Calculated properties

Crystal & Symmetry & Functional & Bulk modulus K [GPa] & observed \\
\hline
cubic BAs & F$\bar{4}$3m, no. 216 & r2SCAN+rVV10 & 143 & bulk modulus 142 GPa (cubic, single crystal) \\
Li$_{4}$Hg$_{2}$P$_{2}$Se & P$\bar{3}$m1, no. 164 & r2SCAN+rVV10 & 47 & - \\
SnAs$_{2}$Te$_{4}$ & R$\bar{3}$m, no. 166 & r2SCAN+rVV10 & 36 & - \\
Li3B3Te2O12 & Ia-3d & r²SCAN & 177 & - \\
VMoO$_{5}$F & P2$_{1}$, no. 4 & r2SCAN+U & 36 & - \\
Ti$_{2}$Tc$_{5}$Ge$_{2}$ & P3m1, no. 156 & GGA-PBEsol & 242 & - \\
ordered Ge$_{0.5}$Si$_{0.5}$C & P3m1, no. 156 & r²SCAN & 209 & - \\
TlInSe$_{2}$ & R3m, no. 160 & r²SCAN & 45 & - \\
Be$_{2}$W$_{3}$O$_{8}$ & P6$_{3}$mc, no. 186 & r²SCAN & 189 & - \\
Cs$_{2}$CuVTe$_{3}$S & P$\bar{1}$, no. 2 & r²SCAN & 15 & - \\
ScGa(BO$_{3}$)$_{2}$ & R$\bar{3}$, no. 148 & r²SCAN & 194 & - \\
Y4Ni3HfO14 & R-3m & r2SCAN+U & 202 & - \\
CaPt$_{2}$Si$_{2}$ & I4/mmm, no. 139 & r²SCAN & 124 & - \\
MgAl$_{2}$GeN$_{4}$ & Cmc2$_{1}$, no. 36 & r²SCAN & 187 & - \\
La$_{3}$AlO$_{6}$ & Cmc2$_{1}$, no. 36 & r²SCAN & 125 & - \\
Be3CoSe4 & I-42m & r²SCAN & 75 & - \\